orthorhombic Ca3MgS4 (calcium magnesium sulfide) in Cmmm | G0W0+BSE | median optical excitation energy 7.300 eV